DFT results

| compound | functional | remark | log10(k_f/s⁻¹) at 200 °C | log10(k_f/s⁻¹) at 300 °C | log10(k_f/s⁻¹) at 400 °C | common logarithm of the rate constant of the back reaction in s⁻¹ per site, at 300 °C and unit coverages |
|---|---|---|---|---|---|---|
| dissociation of adsorbed CH3CH into adsorbed CH2CH and H on Ru(10-15) | harmonic transition-state theory on optB88-vdW//rev-vdW-DF2 | the same calculation in rev-vdW-DF2 missed its lab check on barriers | 9.8 | 10.2 | 10.5 | 7.9 |
| Al(CH3)F(ads) → AlF(ads) + CH3(ads) on Mo(111) | harmonic transition-state theory on optB88-vdW//rev-vdW-DF2 | the same calculation in rev-vdW-DF2 missed its lab check on barriers | 9.1 | 10.0 | 10.5 | 9.9 |